NbW3S3Se5 [P3m1, #156]; PBEsol+DMFT; largest lasting moment of a d shell in the paramagnet 0.215 μB; largest instantaneous moment of a d shell 1.706 μB; mass enhancement of the quasiparticles 1.119
BaFeSO6 [P312, #149]; PBEsol+DMFT; largest lasting moment of a d shell in the paramagnet 2.052 μB; largest instantaneous moment of a d shell 2.350 μB
LaCoPdSb2 [P4/nmm, #129]; PBEsol+DMFT; largest lasting moment of a d shell in the paramagnet 0.144 μB; largest instantaneous moment of a d shell 1.357 μB; mass enhancement of the quasiparticles 1.192
MnFeCo3PtNi2 [P2/m, #10], +2.4% isotropic strain within the (001) plane; PBEsol+DMFT; largest lasting moment of a d shell in the paramagnet 3.347 μB; largest instantaneous moment of a d shell 3.559 μB
V3Mn4Si [R-3m, #166], uniaxial strain ε = +1% along [1-100]; PBEsol+DMFT; largest lasting moment of a d shell in the paramagnet 0.299 μB; largest instantaneous moment of a d shell 1.896 μB; mass enhancement of the quasiparticles 1.375
alpha2-trititanium aluminide; PBEsol+DMFT; largest lasting moment of a d shell in the paramagnet 0.161 μB; largest instantaneous moment of a d shell 1.671 μB; mass enhancement of the quasiparticles 1.224
SnNi4S4 [I-42m, #121]; PBEsol+DMFT; largest lasting moment of a d shell in the paramagnet 0.281 μB; largest instantaneous moment of a d shell 1.049 μB; mass enhancement of the quasiparticles 1.731
MnFeCoNi [R3m, #160]; PBEsol+DMFT; largest lasting moment of a d shell in the paramagnet 1.418 μB; largest instantaneous moment of a d shell 2.312 μB; mass enhancement of the quasiparticles 2.334